formula & system & method & remark & result \\
\hline
Ti(NMe2)4 adsorbed on bare Ge(100), with buckled dimers (p(2×2)) & molecular adsorption, coverage 0.78 nm⁻² & r2SCAN+rVV10 & - & surface distortion energy 0.63 eV; ΔE_def of the adsorbate 2.62 eV; interaction energy of the deformed adsorbate and surface -5.49 eV; E_ads,nl (nonlocal dispersion part of the adsorption energy) -0.85 eV \\
AlH3(NEtMe2) adsorbed on bare Cu(111) & molecular adsorption, coverage 1.14 nm⁻² & r2SCAN+rVV10 & at best metastable, as a reacted form is lower in r2SCAN+rVV10 & surface distortion energy 0.07 eV; ΔE_def of the adsorbate 0.58 eV; interaction energy of the deformed adsorbate and surface -2.64 eV; E_ads,nl (nonlocal dispersion part of the adsorption energy) -0.54 eV \\
AlMe2Cl adsorbed on amorphous SiO2 with 4.1 Si-CH3 per nm² & molecular adsorption, coverage 0.69 nm⁻² & r2SCAN+rVV10 & one small patch, and a learned potential made the glass & surface distortion energy 0.18 eV; ΔE_def of the adsorbate 0.31 eV; interaction energy of the deformed adsorbate and surface -1.48 eV; E_ads,nl (nonlocal dispersion part of the adsorption energy) -0.30 eV \\
SiH3(NMe2) adsorbed on Si0.5Ge0.5(100)-(2×1), with one H on each dimer atom & molecular adsorption, coverage 0.82 nm⁻² & r2SCAN+rVV10 & one random arrangement of the alloy & surface distortion energy 0.00 eV; ΔE_def of the adsorbate 0.01 eV; interaction energy of the deformed adsorbate and surface -0.37 eV; E_ads,nl (nonlocal dispersion part of the adsorption energy) -0.25 eV \\
NO on the hydroxylated (0001) face of alpha-phase Al2O3 bearing 15.3 bridging OH nm⁻² & molecular adsorption, coverage 0.73 nm⁻² & r2SCAN+rVV10 & - & surface distortion energy 0.01 eV; ΔE_def of the adsorbate 0.00 eV; interaction energy of the deformed adsorbate and surface -0.31 eV; E_ads,nl (nonlocal dispersion part of the adsorption energy) -0.11 eV; ΔZPE_ads 0.03 eV; highest adsorbate harmonic frequency 1885 1/cm \\
benzaldehyde adsorbed on W(110), with half a layer of O in threefold hollows (2×1) & molecular adsorption, coverage 0.88 nm⁻² & r2SCAN+rVV10 & - & surface distortion energy 0.27 eV; ΔE_def of the adsorbate 2.43 eV; interaction energy of the deformed adsorbate and surface -4.60 eV; E_ads,nl (nonlocal dispersion part of the adsorption energy) -0.61 eV \\
AlEt3 adsorbed on hydroxylated wurtzite ZnO(10-10), with 3.0 terminal OH, 3.0 bridging OH and 3.0 H2O per nm² & molecular adsorption, coverage 0.75 nm⁻² & r2SCAN+rVV10 & a bond of the surface opens & surface distortion energy 0.66 eV; ΔE_def of the adsorbate 0.47 eV; interaction energy of the deformed adsorbate and surface -2.96 eV; E_ads,nl (nonlocal dispersion part of the adsorption energy) -0.54 eV \\
SiH3 on an a-HfO2 surface with an OH density of 6.7 nm⁻² & molecular adsorption, coverage 0.84 nm⁻² & r2SCAN+rVV10 & one small patch, and a learned potential made the glass & surface distortion energy 2.19 eV; ΔE_def of the adsorbate 0.02 eV; interaction energy of the deformed adsorbate and surface -3.15 eV; E_ads,nl (nonlocal dispersion part of the adsorption energy) -0.24 eV; ΔZPE_ads 0.16 eV; highest adsorbate harmonic frequency 2214 1/cm \\
F* on hydroxylated m-ZrO2(-111) at 4.5 bridging OH per nm² & surface concentration 0.75E14 cm-2 & r2SCAN+rVV10 & a bond of the surface opens & surface distortion energy 2.20 eV; interaction energy of the deformed adsorbate and surface -5.15 eV; E_ads,nl (nonlocal dispersion part of the adsorption energy) -0.05 eV; ΔZPE_ads 0.05 eV; highest adsorbate harmonic frequency 509 1/cm \\
HfCp2Cl2 adsorbed on bare TiN(100) & molecular adsorption, coverage 0.86 nm⁻² & r2SCAN+rVV10 & the program warned about an electronic state & surface distortion energy 0.15 eV; ΔE_def of the adsorbate 0.15 eV; interaction energy of the deformed adsorbate and surface -1.56 eV; E_ads,nl (nonlocal dispersion part of the adsorption energy) -0.64 eV \\
SiH3(NiPr2) adsorbed on the bare a-InGaZnO4 surface (a = amorphous) & molecular adsorption, coverage 0.86 nm⁻² & r2SCAN+rVV10 & partly dissociated, with a bond stretched by over 18%; one small patch, and a learned potential made the glass; at best metastable, as a reacted form is lower in r2SCAN+rVV10; a bond of the surface opens & surface distortion energy 2.05 eV; ΔE_def of the adsorbate 3.79 eV; interaction energy of the deformed adsorbate and surface -7.62 eV; E_ads,nl (nonlocal dispersion part of the adsorption energy) -0.50 eV \\
thiophene adsorbed on bare Mo(110) & molecular adsorption, coverage 0.89 nm⁻² & r2SCAN+rVV10 & at best metastable, as a reacted form is lower in r2SCAN+rVV10 & surface distortion energy 0.23 eV; ΔE_def of the adsorbate 2.38 eV; interaction energy of the deformed adsorbate and surface -5.49 eV; E_ads,nl (nonlocal dispersion part of the adsorption energy) -0.60 eV \\
H2O2 adsorbate on a clean AlN(10-10) substrate & molecular adsorption, coverage 1.08 nm⁻² & r2SCAN+rVV10 & at best metastable, as a reacted form is lower in r2SCAN+rVV10 & surface distortion energy 0.16 eV; ΔE_def of the adsorbate 0.34 eV; interaction energy of the deformed adsorbate and surface -2.38 eV; E_ads,nl (nonlocal dispersion part of the adsorption energy) -0.16 eV; ΔZPE_ads 0.01 eV; highest adsorbate harmonic frequency 3750 1/cm \\
adsorbed HBr on bare Ru(0001) & molecular adsorption, coverage 0.99 nm⁻² & r2SCAN+rVV10 & at best metastable, as a reacted form is lower in r2SCAN+rVV10 & surface distortion energy 0.04 eV; ΔE_def of the adsorbate 0.01 eV; interaction energy of the deformed adsorbate and surface -0.64 eV; E_ads,nl (nonlocal dispersion part of the adsorption energy) -0.23 eV; ΔZPE_ads 0.02 eV; highest adsorbate harmonic frequency 2407 1/cm \\
trifluoroacetylacetone (enol) adsorbed on bare Rh(111) & molecular adsorption, coverage 1.01 nm⁻² & r2SCAN+rVV10 & - & surface distortion energy 0.30 eV; ΔE_def of the adsorbate 1.99 eV; interaction energy of the deformed adsorbate and surface -4.53 eV; E_ads,nl (nonlocal dispersion part of the adsorption energy) -0.82 eV \\
BH3 adsorbed on a free monolayer of MoS2 & coverage 0.72 per nm², intact & r2SCAN+rVV10 & - & surface distortion energy 0.02 eV; ΔE_def of the adsorbate 0.36 eV; interaction energy of the deformed adsorbate and surface -1.18 eV; E_ads,nl (nonlocal dispersion part of the adsorption energy) -0.15 eV; ΔZPE_ads 0.10 eV; highest adsorbate harmonic frequency 2544 1/cm \\
EtCOOH adsorbed on bare RuAl(110) & molecular adsorption, coverage 1.00 nm⁻² & r2SCAN+rVV10 & - & surface distortion energy 0.19 eV; ΔE_def of the adsorbate 2.62 eV; interaction energy of the deformed adsorbate and surface -3.92 eV; E_ads,nl (nonlocal dispersion part of the adsorption energy) -0.44 eV \\
InCl3 precursor or reactant on an unpassivated cubic TaN (100) surface, distorted & molecular adsorption, coverage 0.65 nm⁻² & r2SCAN+rVV10 & partly dissociated, with a bond stretched by over 18%; the thin slab distorts; the surface is metastable, as it has a lower form; at best metastable, as a reacted form is lower in r2SCAN+rVV10 & surface distortion energy 0.64 eV; ΔE_def of the adsorbate 4.19 eV; interaction energy of the deformed adsorbate and surface -10.16 eV; E_ads,nl (nonlocal dispersion part of the adsorption energy) -0.54 eV; ΔZPE_ads 0.02 eV; highest adsorbate harmonic frequency 280 1/cm \\
Ti(OiPr)4 adsorbed on β-Si3N4(0001) with 6.0 OH and 6.0 NH per nm² & molecular adsorption, coverage 0.67 nm⁻² & r2SCAN+rVV10 & the surface is metastable, as it has a lower form & surface distortion energy 0.44 eV; ΔE_def of the adsorbate 0.13 eV; interaction energy of the deformed adsorbate and surface -1.93 eV; E_ads,nl (nonlocal dispersion part of the adsorption energy) -0.77 eV \\
butanal adsorbed on Si(100)-(2×1), with one Cl on each dimer atom & molecular adsorption, coverage 0.85 nm⁻² & r2SCAN+rVV10 & at best metastable, as a reacted form is lower in r2SCAN+rVV10 & surface distortion energy 0.00 eV; ΔE_def of the adsorbate 0.00 eV; interaction energy of the deformed adsorbate and surface -0.31 eV; E_ads,nl (nonlocal dispersion part of the adsorption energy) -0.20 eV \\
benzaldehyde adsorbed on bare RuO2(110) & molecular adsorption, coverage 0.85 nm⁻² & r2SCAN+rVV10 & the slab's magnetism is unchecked; the slab's magnetism is probably much exaggerated & surface distortion energy 0.13 eV; ΔE_def of the adsorbate 0.13 eV; interaction energy of the deformed adsorbate and surface -2.23 eV; E_ads,nl (nonlocal dispersion part of the adsorption energy) -0.65 eV \\
atomic O adsorbed on bare NiSi(010), in the setting Pnma, whose b is the shortest axis & surface concentration 0.89E14 cm-2 & r2SCAN+rVV10 & the thin slab distorts; the surface is metastable, as it has a lower form; a bond of the surface opens & surface distortion energy 0.36 eV; interaction energy of the deformed adsorbate and surface -6.91 eV; E_ads,nl (nonlocal dispersion part of the adsorption energy) -0.09 eV; ΔZPE_ads 0.08 eV; highest adsorbate harmonic frequency 695 1/cm \\
HF adsorbate on a clean InP(110) substrate & molecular adsorption, coverage 0.68 nm⁻² & r2SCAN+rVV10 & - & surface distortion energy 0.09 eV; ΔE_def of the adsorbate 0.07 eV; interaction energy of the deformed adsorbate and surface -0.84 eV; E_ads,nl (nonlocal dispersion part of the adsorption energy) -0.08 eV; ΔZPE_ads 0.04 eV; highest adsorbate harmonic frequency 2987 1/cm \\
adsorbed TiCl4 on bare Ti(0001) & molecular adsorption, coverage 0.84 nm⁻² & r2SCAN+rVV10 & partly dissociated, with a bond stretched by over 18%; may include a change of the slab's magnetic state; the slab's magnetism is unchecked; the slab's magnetism is probably much exaggerated; at best metastable, as a reacted form is lower in r2SCAN+rVV10 & surface distortion energy 0.56 eV; ΔE_def of the adsorbate 5.07 eV; interaction energy of the deformed adsorbate and surface -10.80 eV; E_ads,nl (nonlocal dispersion part of the adsorption energy) -0.66 eV; ΔZPE_ads 0.00 eV; highest adsorbate harmonic frequency 283 1/cm \\